Calculated properties

ωB97M-V/SMD//B3LYP-D4 with no outer waters run on aqueous [V(NH2OH)(H2O)5]³⁺, octahedral, triplet, ligand bound by 1 O on N, protonated at amine N; ligand, in any protonation state: hydroxylamine finished: q_IAO(V) = 1.52 e, IAO charge on the NH2OH ligand = 0.43 e, IAO group charge averaged over the water ligands = 0.21 e, q_IAO(most positive H) = 0.454 e, spin population ρs(V) = 2.00
ωB97M-V/SMD//B3LYP-D4 with no outer waters run on aqueous [V(C3H2O4)(H2O)4]⁺, octahedral, triplet, ligand bound by 2 carboxyl O; ligand, in any protonation state: malonate finished: q_IAO(V) = 1.51 e, IAO charge on the malonate ligand = -1.29 e, IAO group charge averaged over the water ligands = 0.19 e, q_IAO(most positive H) = 0.449 e, spin population ρs(V) = 1.96